DFT results

With CHGNet 0.3.0 (machine-learned potential), we obtain for Si2CGe in Cm (+1% biaxial strain in the (001) plane) (remark: doubtful: it relaxed to a cell whose proportions differ from the given one's by over 8%) an energy relative to the unstrained cell of 1.557 meV/atom and a mean in-plane stress, positive in tension of 1.575 GPa.

With MACE-MPA-0+D3(BJ) (machine-learned potential), we obtain for InGa2Al2N5 in R3m (+1.5% uniaxial strain along [1-100]) an energy relative to the unstrained cell of 1.974 meV/atom and a uniaxial stress, positive in tension of 3.658 GPa.

Calculations on LiSrGaP2 in I-4m2 (+2% uniaxial strain along [110], other dimensions held) with SevenNet-l3i5 (machine-learned potential) yield an energy relative to the unstrained cell of 1.958 meV/atom and a uniaxial stress, positive in tension of 1.512 GPa.

With PET-OMat-S (machine-learned potential), we obtain for Ba2SnTiO6 in P4/mmm (-0.5% biaxial strain in the (110) plane) an energy relative to the unstrained cell of 0.684 meV/atom and a mean in-plane stress, positive in tension of -1.591 GPa.

Calculations on Ti4GeSi7 in C2 (+2.4% shear strain between [001] and [010]) with SevenNet-0 (machine-learned potential) yield an energy relative to the unstrained cell of 1.144 meV/atom and a shear stress of 1.049 GPa.

With DFT (PBE), we obtain for Al2AsP in P-4m2 (+1.5% uniaxial strain along [001]) an energy relative to the unstrained cell of 1.210 meV/atom and a uniaxial stress, positive in tension of 1.186 GPa.

With AM05, we obtain for PbCdSeTe in R3m (-0.8% uniaxial strain along [0001]) an energy relative to the unstrained cell of 0.224 meV/atom and a uniaxial stress, positive in tension of -0.340 GPa.

Calculations on cubic CsPbF3 (+1% uniaxial strain along [111]) with DFT-LDA yield an energy relative to the unstrained cell of 0.239 meV/atom and a uniaxial stress, positive in tension of 0.274 GPa.

Calculations on La2YLuO6 in Pm (-3% uniaxial strain along [100]) with MACE-MPA-0 (machine-learned potential) yield an energy relative to the unstrained cell of 4.003 meV/atom and a uniaxial stress, positive in tension of -2.823 GPa.

With DFT (PBE), we obtain for InGaMgO4 in R3m (+1.2% shear strain between [1-100] and [0001]) an energy relative to the unstrained cell of 0.173 meV/atom and a shear stress of 0.699 GPa.

With PET-OMat-S (machine-learned potential), we obtain for a two-dimensional crystal of Sn3S4Se2 (+1.5% uniaxial strain in its plane, at right angles to a shortest lattice vector) an energy relative to the unstrained cell of 1.616 meV/atom and a uniaxial stress, positive in tension of 0.843 N/m.

With PET-OMAD-S (machine-learned potential), we obtain for Hf3CN2 in P2/m (+3% biaxial strain in the (100) plane, other dimensions held) an energy relative to the unstrained cell of 36.17 meV/atom and a mean in-plane stress, positive in tension of 15.63 GPa.

Calculations on beta-SnSe in Cmcm (-1% biaxial strain in the (010) plane) with rev-vdW-DF2 yield an energy relative to the unstrained cell of 2.149 meV/atom and a mean in-plane stress, positive in tension of -1.276 GPa.

Calculations on SiGe in P2/c (+1.5% biaxial strain in the (001) plane) with PET-MAD-S 1.6 (machine-learned potential) yield an energy relative to the unstrained cell of 3.991 meV/atom and a mean in-plane stress, positive in tension of 2.456 GPa.

With PET-MAD-S 1.6 (machine-learned potential), we obtain for ZrTiO4 in Cmmm (+1.2% biaxial strain in the (001) plane) an energy relative to the unstrained cell of 3.653 meV/atom and a mean in-plane stress, positive in tension of 4.146 GPa.

With PBE+D3(BJ), we obtain for AuI in P4_2/ncm (+4.5% biaxial strain in the (001) plane) an energy relative to the unstrained cell of 6.682 meV/atom and a mean in-plane stress, positive in tension of 0.644 GPa.

Calculations on CoPtAl2 in P4/mmm (-1% biaxial strain in the (001) plane) with CHGNet 0.3.0 (machine-learned potential) yield an energy relative to the unstrained cell of 1.405 meV/atom and a mean in-plane stress, positive in tension of -1.722 GPa.

Calculations on InGaSe2 in P-6m2 (+1.6% biaxial strain in the (0001) plane, other dimensions held) with PET-OMAD-S+D3(BJ) (machine-learned potential) yield an energy relative to the unstrained cell of 4.092 meV/atom and a mean in-plane stress, positive in tension of 1.586 GPa.

With SevenNet-l3i5 (machine-learned potential), we obtain for InAl4N5 in R-3m (-0.75% biaxial strain in the (0001) plane) an energy relative to the unstrained cell of 1.918 meV/atom and a mean in-plane stress, positive in tension of -4.454 GPa.

Calculations on Sn3SiO8 in R-3 (-3% biaxial strain in the (10-10) plane) with DFT (PBE) (remark: doubtful) yield an energy relative to the unstrained cell of 27.16 meV/atom.

With DFT (PBE), we obtain for Sc4In2AlN7 in R3m (+1.5% uniaxial strain along [0001]) an energy relative to the unstrained cell of 2.799 meV/atom and a uniaxial stress, positive in tension of 5.397 GPa.

Calculations on La2TaAsO8 in Cm (-1% biaxial strain in the (001) plane) with CHGNet 0.3.0 (machine-learned potential) yield an energy relative to the unstrained cell of 1.066 meV/atom and a mean in-plane stress, positive in tension of -1.325 GPa.

Calculations on ZrTi3O8 in C222 (-2.4% uniaxial strain along [001]) with PET-OMat-S (machine-learned potential) yield an energy relative to the unstrained cell of 3.091 meV/atom and a uniaxial stress, positive in tension of -3.283 GPa.

Calculations on HfZrO4 in Pmmn (-1.6% biaxial strain in the (001) plane) with DFT-LDA yield an energy relative to the unstrained cell of 11.47 meV/atom and a mean in-plane stress, positive in tension of -10.60 GPa.

With r2SCAN meta-GGA, we obtain for Si3Ge2Sn in Imm2 (-1.2% biaxial strain in the (001) plane) an energy relative to the unstrained cell of 3.206 meV/atom and a mean in-plane stress, positive in tension of -1.798 GPa.

With DFT (PBE), we obtain for Ge3Si3N8 in C2 (-1.2% biaxial strain in the (010) plane) an energy relative to the unstrained cell of 3.008 meV/atom and a mean in-plane stress, positive in tension of -3.674 GPa.

Calculations on YAl3O6 in R3 (+1.6% uniaxial strain along [0001]) with PET-OMAD-S (machine-learned potential) yield an energy relative to the unstrained cell of 2.195 meV/atom and a uniaxial stress, positive in tension of 4.629 GPa.

With PBE+D3(BJ), we obtain for 2H-SnS2 in P-3m1 (+3% biaxial strain in the (0001) plane, other dimensions held) an energy relative to the unstrained cell of 18.70 meV/atom and a mean in-plane stress, positive in tension of 4.187 GPa.

With CHGNet 0.3.0 (machine-learned potential), we obtain for Sr2HfZrO6 in I4/m (-0.5% biaxial strain in the (001) plane) an energy relative to the unstrained cell of 0.505 meV/atom and a mean in-plane stress, positive in tension of -1.163 GPa.

Calculations on willemite-II Si3N4 (+1.5% uniaxial strain along [111]) with GFN1-xTB (tight binding) yield an energy relative to the unstrained cell of 2.348 meV/atom and a uniaxial stress, positive in tension of 4.817 GPa.

With PET-OMAD-S (machine-learned potential), we obtain for A15 Mo3Si in Pm-3n (+3% shear strain between [110] and [001]) an energy relative to the unstrained cell of 4.639 meV/atom and a shear stress of 3.458 GPa.

Calculations on MnTiO3 in R3c (-0.75% biaxial strain in the (0001) plane) with rigid-ion Morse (force field) yield an energy relative to the unstrained cell of 1.408 meV/atom and a mean in-plane stress, positive in tension of -2.776 GPa.